DFT results

At the HSE12 level, ScVO$_{2}$Cl$_{2}$ (space group Pmm2) (remark: doubtful: it includes the strain energy of another functional's geometry) shows an E$_{mix}$ (ref. ScOCl and VOCl, both Pmmn) of 17.49 meV per atom.